Within HSE06, TcHfLa$_{2}$O$_{7}$ (space group C222$_{1}$) is found to have a calculated band gap of 3.07 eV. Within r2SCAN, VAgLiO$_{4}$ (space group Imma) is found to have a shear modulus of 21 GPa and a Young's modulus of 60 GPa.